{"formula": "HfO8Si3", "sg": "P2/m", "case": "point defect N_O (site 2 of 4), dopant: N, 12.5%", "xc": "GGA-PBEsol", "net spin moment of the cell [μB]": 1, "largest spin moment on one atom [μB]": 0.365}
{"formula": "CdS2SeZn2(100) surface", "sg": "I-4m2", "case": "film 4.0 angstroms in thickness", "xc": "r²SCAN", "surface energy [J/m²]": 0.38}
{"formula": "beta-NNbO(010) surface", "case": "film 5.0 angstroms in thickness", "xc": "r²SCAN", "electron affinity [eV]": 2.05}
{"formula": "Al10MoW", "sg": "P312", "case": "point defect Vac_Al^0 (site 3 of 5), 36-atom cell, μi = μi(pure element)", "xc": "GGA-PBEsol", "remark": "doubtful: it includes the strain energy of another functional's geometry", "formation energy [eV]": 2.16}
{"formula": "BaGaLi3Te4", "sg": "P-43m", "case": "point defect Vac_Te^0, supercell size: 36 atoms", "xc": "GGA-PBEsol", "mean outward shift of the defect site's first shell of neighbours [Å]": 0.249, "largest shift of a host atom [Å]": 1.338}
{"formula": "4H-Ag", "sg": "P63/mmc", "case": "Pd substituting for Ag (site 1 of 2), 1 in 36", "xc": "LDA", "remark": "doubtful", "substitution energy [eV]": -0.17}
{"formula": "MgAl", "sg": "R-3m", "case": "(11-20) surface, 9.2 Å film", "xc": "GGA-PBEsol", "calculated band gap [eV]": 0.00, "measured": "bulk MgAl (phase not stated): band gap 0 eV (metallic, no gap)"}
{"formula": "rock salt NSc(001) surface", "case": "film 6.8 angstroms in thickness", "xc": "CHGNet 0.3.0 (machine-learned potential)", "surface energy [J/m²]": 0.74}